First-principles data

Crystal	Symmetry	System	Theory	Result
MoP	P-6m2	diffusion of interstitial boron, at the highest-energy saddle point for 3D diffusion, B coordinated by 2 P and 2 Mo	r2SCAN	lower B vibrational frequency ħω normal to the jump path in a rigid host lattice 95 meV; ħω of B (stiffer of two modes perpendicular to the path, fixed host) 120 meV
ZrSi2	Cmcm	interstitial boron atom, kick-out geometry (lowest energy), B in the Si site with the ejected Si nearby, 3 Si neighbours of B, host Si moved off lattice positions	r2SCAN	B vibrational energy ħω (lowest of three modes, frozen host lattice) 39 meV; ħω_2 of B in the frozen host (ω1 ≤ ω2 ≤ ω3) 60 meV; highest vibrational mode energy ħω of B (host atoms fixed) 69 meV